Relaxed structures from a DFT study of a free-standing 1.07 nm thick (100) film of Cu (Fm-3m); 6 atomic layers, with 7.8 N atoms/nm² adsorbed in an ordered layer on the top face

They can include metastable forms, forms that only their symmetry keeps from distorting, and reference structures, such as a clean host or a free molecule. Many lattices were held, and may come from another functional.

A film (12 Cu and 1 N atoms), relaxed in PBEsol:
13
Lattice="2.5284 2.5284 0 -2.5284 2.5284 0 0 0 23.9" pbc="T T F"
Cu -1.173 1.249 7.615
Cu -1.172 3.777 7.613
Cu -2.437 2.513 9.339
Cu 0.091 2.513 9.339
Cu -1.172 1.248 11.117
Cu -1.172 3.776 11.126
Cu -2.436 2.512 12.903
Cu 0.092 2.512 12.904
Cu -1.17 1.249 14.683
Cu -1.17 3.776 14.694
Cu -2.429 2.512 16.603
Cu 0.098 2.513 16.605
N -1.165 1.248 16.817

A film (12 Cu and 1 N atoms), relaxed in r2SCAN:
13
Lattice="2.5284 2.5284 0 -2.5284 2.5284 0 0 0 23.9" pbc="T T F"
Cu -1.274 3.781 7.541
Cu 1.254 3.781 7.54
Cu -0.01 2.516 9.283
Cu -0.01 5.045 9.283
Cu -1.274 3.781 11.076
Cu 1.254 3.781 11.086
Cu -0.01 2.516 12.882
Cu -0.01 5.045 12.882
Cu -1.274 3.781 14.673
Cu 1.254 3.781 14.689
Cu -0.01 2.516 16.613
Cu -0.01 5.045 16.613
N -1.274 3.781 16.842
